Calculated properties

According to PET-OMat-S (machine-learned potential), In4AuPd (P4/mmm) has a bulk modulus of 56 GPa.

At the DFT-HSE06 level, YScAsTe (R3m) shows an electronic density of states near the Fermi level (within about 0.2 eV) of 0.450 states/eV per atom and a ⟨vF⟩ of 4.285 10⁵ m/s.

At the DFT-HSE06 level, W3Ti (Fm-3m) shows a calculated band gap of 0.00 eV.

According to DFT-HSE06, NiCu2Al2 (Cm) has a calculated band gap of 0.00 eV.

At the r2SCAN-L level, Ti5NbSb2 (P-4m2) shows an electronic density of states near the Fermi level (within about 0.4 eV) of 1.383 states/eV per atom.

At the r2SCAN+D3(BJ) level, Ta3Te2Se4 (Cm) shows a heat of formation of -0.74 eV/atom.

According to DFT-PBEsol, the (001) surface of MnSc3C3 (Cmcm) (9.3 Å thin film) has a γ_surf of 1.52 J m⁻².

According to MS0, a Ge-for-N substitution (Ge_N) (site 3 of 4) in In3N2P (P1) (substituted fraction x = 1/8) (remark: doubtful: it includes the strain energy of another functional's geometry) has a substitutional energy of 0.78 eV.

At the DFT-HSE06 level, the (100) surface of AgFrF5 (C2/m) (8.9 Å thin film) (remark: doubtful: it includes the strain energy of another functional's geometry) shows a γ_surf of 0.07 J m⁻².

According to HSEsol, the (001) surface of Ti2Al (Pnma) (12.6 Å film) has a work function of 3.79 eV.

At the PBEsol+DMFT level, the (11-20) surface of Co4Rh3 (R3m) (3.9 Å thin film) shows a maximum PM-phase persistent d-shell moment of 1.361 μ_B, a maximum equal-time d-shell moment of 1.825 μ_B and a quasiparticle mass enhancement factor m*/mb of 2.921.

According to DFT-r2SCAN, a Sb-for-Se substitution (Sb_Se) in CuGePSe (R3m) (substituted fraction x = 1/13) has an a-axis lattice constant of 3.852 Å, a length of lattice vector c of 19.16 Å, a mean distance between the dopant and its 4 nearest neighbours of 2.498 Å and a change in cell volume per atom of 0.860 %.

At the BLYP level, a Ta-for-Hf substitution (Ta_Hf) (site 3 of 3) in Ti2Hf5C7 (P-1) (substituted fraction x = 1/10) (remark: doubtful: it includes the strain energy of another functional's geometry) shows a substitutional energy of 0.39 eV.

According to DFT-r2SCAN, Al2GaNiPd2Hf3 (Amm2) has a heat of formation of -0.73 eV/atom.

At the SCAN level, Al2Ga2TeSe3 (P3m1) shows a calculated maximum gap around the Fermi energy of 0.995 eV and a calculated gap between the highest occupied and lowest unoccupied levels of 0.995 eV.

At the HISS level, Ca substituting for V in A15 V3Ge (Pm-3n) (1 in 24) shows an electronic density of states near the Fermi level (within about 0.4 eV) of 0.572 states/eV per atom.